Computed values

At the optB88-vdW//r2SCAN+rVV10 level, the reaction CoCp(CO)2 → Co(C5H5)(CO)* + CO* (CoCp(CO)2 = dicarbonyl(cyclopentadienyl)cobalt) at a full inhibitor layer of aniline (bound by aniline → C6H6N* + ½ H2; 5.4 per nm²), less one molecule per cell, on bare Cu(111) slab (1.48 nm² cell) (remark: not checked against measurements; the top may be a constrained point on the way into the layer) shows a transition-state energy (relative to the separated reactants) of 2.19 eV and a shift of the transition-state energy by the inhibitor (inhibited less uninhibited surface, each at its best site) of 2.82 eV.

At the transition-state theory on r2SCAN+rVV10 level, the reaction Hf(NMe2)4 → Hf(NMe2)3* + NMe2* (Hf(NMe2)4 = tetrakis(dimethylamido)hafnium) at a full inhibitor layer of aniline (bound by aniline → C6H6N* + H*; 1.7 per nm²), less one molecule per cell, on bare amorphous HfO2 (1.19 nm² cell, gas at 10 Pa) (remark: not checked against measurements; from a constrained structure, not a true saddle; one patch of a glass that a learned potential made; the constraint may raise the top; the reference layer relaxed to a lower form; with estimated vibrations) shows a Arrhenius activation energy of the reaction from the adsorbed state (250 °C) of 1.05 eV, a log10 of the prefactor of the reaction from the adsorbed state in s⁻¹ (250 °C) of 13.1, a log10 of the rate constant of the reaction from the adsorbed state in s⁻¹ (250 °C) of 3.0 and a log10 of the reaction probability per collision (250 °C) of 0.0.